DFT results

V_As–2F complex near the Al₂O₃/cation-terminated In₀.₅Ga₀.₅As(001) interface, depth 2.0 Å in In₀.₅Ga₀.₅As from interface 1, upper cation-terminated In₀.₅Ga₀.₅As(001)/Al₂O₃ interface by DFT (r2SCAN) (remark: one site in one model; includes a wider rearrangement of the stack; not checked against measurements) => binding energy (positive if bound) relative to 2 separate atoms of interstitial F 6.6 Å into the In0.5Ga0.5As (Fermi level at the VBM of In0.5Ga0.5As) 3.53 eV, binding energy (positive if bound) relative to 2 separate atoms of interstitial F 6.6 Å into the In0.5Ga0.5As (Fermi level at mid-gap of In0.5Ga0.5As) 3.34 eV, binding energy (positive if bound) relative to 2 separate atoms of interstitial F 6.6 Å into the In0.5Ga0.5As (Fermi level at the CBM of In0.5Ga0.5As) 3.15 eV